Simulation summary

formula	case	method	remark	result
3-layer stack of α-In2Se3-type In2S3 (fourfold side down) in AbBcA BcCaB CaAbC stacking	stacking written from the bottom layer up, anion sites capitalized	r2SCAN+rVV10	not checked against measurements; rough, as the gap is nearly or fully closed	valence band maximum relative to the vacuum above (at 0.29 of the way from Γ to M) -7.412 eV; share of the valence band maximum on layer 1 from the bottom 0.00 %; share of the valence band maximum on layer 2 from the bottom 0.00 %; share of the valence band maximum on layer 3 from the bottom 100 %; conduction band minimum relative to the vacuum above (at Γ) -7.450 eV; share of the conduction band minimum on layer 1 from the bottom 0.00 %
a bilayer of GaSe-type In2SeTe (Se-In-In-Te from the bottom) in AbbA CaaC stacking	sites lettered from the bottom, anions in capitals	LDA	not checked against measurements	valence band maximum relative to the vacuum above -5.246 eV; conduction band minimum relative to the vacuum above -4.461 eV